Calculated properties

OH-terminated amorphous SiO2 (4.1 OH nm⁻²), HfI4 adsorbed on a full inhibitor layer of bis(dimethylamino)dimethylsilane (bound by SiMe2(NMe2)2 + H* → SiC4H12N* + C2H7N; 2.1 per nm²), 1.45 nm² cell; r2SCAN+rVV10 (remark: one patch of a glass that a learned potential made; the slab has a lower form); closest approach of the molecule's Hf to any inhibitor N atom: 2.56 Å; minimum Hf(molecule)–O(surface) distance: 2.31 Å; Hf height of the precursor above the pristine layer's top heavy atom: -0.3 Å; Bader net charge of the adsorbate: 0.04 e
OH-terminated amorphous HfO2 (6.7 OH nm⁻²), tetrakis(dimethylamido)hafnium adsorbed on a full inhibitor layer of 1,2,4-triazole (bound by triazole + OH* → C2H2N3* + H2O; 4.2 per nm²), less one molecule per cell,, 1.19 nm² cell; r2SCAN+rVV10 (remark: one patch of a glass that a learned potential made); closest approach of the molecule's Hf to any inhibitor N atom: 2.44 Å; Hf height of the precursor above the pristine layer's top heavy atom: 1.7 Å; Bader net charge of the adsorbate: 0.00 e